Computed values

crystal  symmetry  theory  bulk elastic modulus [GPa]
barium hexatitanate (BaTi6O13)  P-1  r²SCAN  129